Computed values

With DFT-r2SCAN, we obtain for a neutral interstitial helium atom (He_{i}) in CaLaGaSi (space group Amm2, no. 38) (28-atom cell) a D(E) averaged from about 0.4 eV below to about 0.4 eV above E_F of 0.437 states/eV per atom.
Calculations on D022 VAl3 (space group I4/mmm) with LAK yield a D(E) averaged from about 0.4 eV below to about 0.4 eV above E_F of 0.244 states/eV per atom.
With r2SCAN+rVV10, we obtain for PtPd5 (space group P-6m2, no. 187) a D(E) averaged from about 0.4 eV below to about 0.4 eV above E_F of 1.769 states/eV per atom.
Calculations on germanium incorporated on the tin sublattice (Ge_{Sn}) in MoRh6Sn (space group P4/mmm, no. 123) (1 in 4) with DFT-PBEsol yield a D(E) averaged from about 0.4 eV below to about 0.4 eV above E_F of 0.711 states/eV per atom.
Calculations on Nb substituting for Sn in D019 Ti3Sn (space group P63/mmc) (1 in 6) with DFT-HSE06 yield a D(E) averaged from about 0.4 eV below to about 0.4 eV above E_F of 0.727 states/eV per atom.
Calculations on carbon incorporated on the nitrogen sublattice (C_{N}) (next to 3 Mo and 3 Ti) in TiMo2RuN4 (space group P-3m1, no. 164) (1 in 16) with DFT-HSE06 (remark: doubtful: the cells may differ in a second way, such as a distortion that only some of them made, so their differences needn't come from the stated change) yield a D(E) averaged from about 0.4 eV below to about 0.4 eV above E_F of 0.403 states/eV per atom.
Calculations on a neutral B interstitial in Sr5Al5Sn (space group P-6m2) (44-atom cell) with r2SCAN+SOC yield a D(E) averaged from about 0.4 eV below to about 0.4 eV above E_F of 0.326 states/eV per atom.
Calculations on silicon incorporated on the antimony sublattice (Si_{Sb}) in Hf5CuSb3 (space group P63/mcm, no. 193) (1 in 12) with DFT-r2SCAN yield a D(E) averaged from about 0.4 eV below to about 0.4 eV above E_F of 0.522 states/eV per atom.
With DFT (LDA), we obtain for antimony incorporated on the arsenic sublattice (Sb_{As}) in La5In2As (space group I4/mcm, no. 140) (1 in 4) a D(E) averaged from about 0.4 eV below to about 0.4 eV above E_F of 1.014 states/eV per atom.
Calculations on CaPtIn5 (space group P4/mmm, no. 123) with rev-vdW-DF2 yield a D(E) averaged from about 0.4 eV below to about 0.4 eV above E_F of 0.348 states/eV per atom.
With DFT (LDA), we obtain for Ni6BSi2 (space group P31m, no. 157) a D(E) averaged from about 0.4 eV below to about 0.4 eV above E_F of 0.490 states/eV per atom.
Calculations on a neutral vacant zinc site (Va_{Zn}) in Ca2Pd3Zn (space group R-3m, no. 166) (24-atom cell) with LAK yield a D(E) averaged from about 0.4 eV below to about 0.4 eV above E_F of 0.348 states/eV per atom.
Calculations on neutral copper on the aluminum site (Cu_{Al}) (next to 8 Al, 1 Mo and 3 Ta) in TaMoCuAl8 (space group Cm, no. 8) (33-atom cell) with DFT-HSE06 yield a D(E) averaged from about 0.4 eV below to about 0.4 eV above E_F of 0.202 states/eV per atom.
With r2SCAN+rVV10, we obtain for a neutral Al-on-Hf antisite in Hf2PdNi3Al2 (space group P-4m2) (32-atom cell) a D(E) averaged from about 0.4 eV below to about 0.4 eV above E_F of 0.562 states/eV per atom.
With DFT-HSE06, we obtain for Fe10O11 (space group P-1) (remark: not the ground state) a D(E) averaged from about 0.4 eV below to about 0.4 eV above E_F of 0.019 states/eV per atom and a largest atomic spin magnetic moment of 3.957 Bohr magnetons.
With r2SCAN+rVV10, we obtain for neutral tantalum on the cobalt site (Ta_{Co}) in TaCo2Cu (space group P4/mmm, no. 123) (32-atom cell) a D(E) averaged from about 0.4 eV below to about 0.4 eV above E_F of 0.468 states/eV per atom.